SCAN run on WReSe3S, two-dimensional (2D) nanosheet finished: density of states within about 0.4 eV of the Fermi level = 0.388 states/eV per atom
MS1 run on MgHf4InN2 (P-6m2), neutral N vacancy, 32-atom cell finished: density of states within about 0.4 eV of the Fermi level = 0.501 states/eV per atom
LDA run on A15 Cr3Si, Na_Si defect, substitution level 1/8 finished: density of states within about 0.4 eV of the Fermi level = 0.696 states/eV per atom
HSE06 run on Y4AlS3 (yttrium aluminum sulfide) (Cmmm, orthorhombic), Cd_Al defect, substitution level 1/4 finished: density of states within about 0.4 eV of the Fermi level = 0.304 states/eV per atom